Computed values

orthorhombic aluminum oxide iodide (Pca2_1) by optB86b-vdW → calculated smallest direct band-gap energy Eg,dir 1.70 eV